HfTiSe4 [C2/m], sheet, 3 layers
functional: r2SCAN
ionization potential: 5.6 eV